Simulation summary

Q: What does r2SCAN give for SiC3O8 (No. 5)?
A: The electron effective mass is 3.26 m_e.

Task: estimate the HSE06@PBE result for ordered AlP0.5As0.5(110) surface (No. 31) (thickness t = 10.2 Å).
Answer: conduction band minimum below the vacuum level 3.5 eV

When GaAs (zinc-blende, F-43m) is measured, the surface energy is 0.86 J/m² ((110) face).
Q: What does CHGNet 0.3.0 (machine-learned potential) give for the (10-10) surface of wurtzite GaAs (P63mc) (6.9 Å film)?
A: The surface energy is 0.2 J m⁻².

Q: What does PBEsol give for the (11-20) surface of MgBeO2 (P3m1) (13.5 Å film)?
A: The mean NN distance is 1.683 Å, the slab thickness between the outermost nuclei is 12.30 Å and the shortest interatomic contact is 1.545 Å.

Task: estimate the optB86b-vdW+U result for a (100) slab of niobium titanium oxide NbTiO4 (No. 119) (thickness t = 7.9 Å) (remark: doubtful: it includes the strain energy of another functional's geometry).
Answer: surface energy 1.2 J m⁻²

Task: estimate the MACE-MPA-0+D3(BJ) (machine-learned potential) result for a neutral Al vacancy (next to 1 As, 1 P and 2 Sb) in Al5PAs3Sb (P1) (30-atom cell, from the pure elements).
Answer: formation enthalpy 2.1 eV

Task: estimate the PBE result for the (11-20) surface of K5Cl4Br (R-3m) (6.8 Å film).
Answer: conduction band minimum below the vacuum level 1.6 eV

Q: What does PET-MAD-S 1.6 (machine-learned potential) give for ordered Cd0.2Zn0.8S (No. 160) (remark: without LO-TO splitting)?
A: The highest Γ-point phonon frequency is 346 cm^-1.

Q: What does rVV10 give for a (100) slab of lithium hafnate (Li2HfO3) (No. 12) (thickness t = 14.0 Å) (remark: doubtful: it includes the strain energy of another functional's geometry)?
A: The surface energy is 0.8 J m⁻².

Task: estimate the revPBE result for antimony substituting for tin (SbSn) in ordered Si0.5Sn0.5 (No. 216) (substituted fraction x = 1/16).
Answer: computed E_gap (HOMO-LUMO) 0.000 eV

Task: estimate the rSCAN result for TeS3(111) surface (No. 229) (thickness t = 9.6 Å) (remark: doubtful: it includes the strain energy of another functional's geometry).
Answer: surface energy -0.3 J m⁻²

Q: What does PET-OMAD-S (machine-learned potential) give for ordered Si0.5Sn0.125Ge0.375 (No. 6)?
A: The mean atomic volume is 23 Å³ per atom.

Q: What does HSE06 give for a neutral zinc-on-tin antisite (ZnSn) (site 2 of 3) in tin zinc oxide Sn3ZnO4 (No. 2) (32 atoms per supercell)?
A: The computed maximum gap around the Fermi energy is 1.620 eV and the computed E_gap (HOMO-LUMO) is 1.620 eV.

Q: What does r2SCAN give for simple cubic germanium (No. 221)?
A: The N(E) within ~0.4 eV of EF is 0.433 states/eV per atom.

Task: estimate the PBE result for ordered Ge0.5Si0.5O2(110) surface (No. 109) (thickness t = 8.7 Å).
Answer: conduction band minimum below the vacuum level 5.6 eV

Q: What does MACE-MPA-0 (machine-learned potential) give for the Sr-Sn compound SrSn3 (No. 221)?
A: The mean atomic volume is 29 Å³ per atom.

Task: estimate the LDA result for TiOBr (Pmmn).
Answer: N(E) within ~0.2 eV of EF 0.524 states/eV per atom

Q: What does PBE give for the (001) surface of MnCoSi (Pnma) (13.6 Å film) (remark: doubtful: it includes the strain energy of another functional's geometry)?
A: The surface energy is 2.5 J m⁻².

Q: What does r2SCAN+rVV10 give for a sheet of Mo2TeS3 (Cm) (2 layers) (remark: doubtful)?
A: The ionization potential is 4.2 eV.

Task: estimate the revTPSS result for rhenium substituting for niobium (ReNb) in lithium niobium bismuth oxide Li2NbBiO6 (No. 146) (substituted fraction x = 1/4).
Answer: computed maximum gap around the Fermi energy 0.929 eV and computed E_gap (HOMO-LUMO) 0.929 eV

Task: estimate the optB86b-vdW result for the Pd-Ga compound Pd7Ga3 (No. 12).
Answer: N(E) within ~0.4 eV of EF 0.326 states/eV per atom

Q: What does HSE06@PBE give for ordered BiSbSe0.5Te2.5 (No. 12)?
A: The computed energy gap is 0.4 eV.

As measured, AgCl (Fm-3m) has an electron affinity of 3 eV.
Task: estimate the HSE06 result for rock-salt silver chloride(001) surface (No. 225) (thickness t = 16.8 Å).
Answer: conduction band minimum below the vacuum level 4.0 eV

Task: estimate the PBEsol result for a neutral vacant mercury site (VHg) (site 3 of 3) in ordered Hg0.5Zn0.5S (No. 156) (36-atom supercell, referenced to the pure elements) (remark: doubtful: it includes the strain energy of another functional's geometry).
Answer: formation enthalpy 2.7 eV